{"formula": "GeH₃⁺ formation via neutral loss of NiPr₂ from GeH₃(NiPr₂)⁺ in the gas phase", "xc": "ωB97M-V//ωB97X-D3(BJ)", "remark": "not checked against measurements", "fragmentation energy at 0 K [eV]": 3.47}
{"formula": "ring-opening step cyclo[CH(O)CHCHCHCH]* -> CHCHCHCHCHO* on the Ni(111) surface", "xc": "RPBE//rev-vdW-DF2", "remark": "not checked against measurements", "surface reaction energy ΔE, each adsorbate in its own cell [eV]": -0.14}
{"formula": "gas-phase ligand-exchange reaction MoOF₄ + AlH(CH₃)₂ → MoH(O)F₃ + Al(CH₃)₂F", "xc": "ωB97M-V//ωB97X-D3(BJ) (ωB97X-V for some structures)", "Eckart κ(T) for the highest transition state at T = 100 °C": 1, "Eckart κ(T) for the highest transition state at T = 200 °C": 1, "Eckart κ(T) for the highest transition state at T = 300 °C": 1, "Eckart κ(T) for the highest transition state at T = 400 °C": 1}
{"formula": "a Si dangling bond (backed by two Ge and one O) near the interface of HfO2/SiO2 on Si0.75Ge0.25(001) strained to Si", "case": "0.4 Å into the Si0.75Ge0.25 from interface 4, the lower (001) face of Si0.75Ge0.25 against SiO2, total charge 0, reaction: among the atoms of Si• + H2S, a step that breaks Hf-S and forms Si-S and Hf-H", "xc": "r2SCAN+rVV10", "remark": "one path at one site in one model; not checked against measurements", "reaction energy ΔEr (EFS − EIS) [eV]": 0.45}
{"formula": "clean rutile SnO₂(110) surface", "case": "reaction Sn(tfac)2* + Htfac(g) → Sn(tfac)3* + H* (on O) (tfac = trifluoroacetylacetonate) at a top Sn atom (originally bonded to 5 O), in-plane supercell area: 1.29 nm2", "xc": "HSE06-D3(BJ)//r2SCAN+rVV10", "remark": "not checked against measurements; a state may be metastable; crowded by its periodic images; sensitive to the slab's thickness", "ΔE_uptake of the ligand [eV]": -0.78}
{"formula": "monoanion [VOF₂(OH)(H₂O)]⁻ in water solution", "case": "distorted trigonal bipyramidal, doublet", "xc": "B3LYP-D4/C-PCM with no outer waters", "O–H bond length of the H with the most positive partial charge [Å]": 0.972, "zero-point energy (ZPE) [kJ mol⁻¹]": 116.7, "number of atoms directly bonded to the vanadium atom": 5}
{"formula": "adsorbed CCHCHC(C)CHC on Ir(111)", "xc": "r2SCAN+rVV10//rev-vdW-DF2", "remark": "the same calculation in rev-vdW-DF2 missed its lab check", "formation energy ΔEf with respect to gaseous CH₄ and H₂ [eV]": 7.87}
{"formula": "a-InGaZnO₄ (cooling rate 3 K/ps)", "case": "O atom (bonded to 1 In, 1 Ga and 1 Zn; to 2 Ga and 1 Zn without the defect; 2.72 Å from the defect) at an O vacancy holding two H (charge +2; as one H on metal and a hydroxyl; the missing O was bonded to 1 In, 1 Ga and 1 Zn; nearest metals In at 2.0 Å, Ga at 2.0 Å, Zn at 2.5 Å, Zn at 2.9 Å and Ga at 2.9 Å)", "xc": "HSE06 on r2SCAN geometries", "remark": "such values missed their lab check; a learned potential made the glass", "¹⁷O quadrupolar coupling constant C_Q [MHz]": 5.63}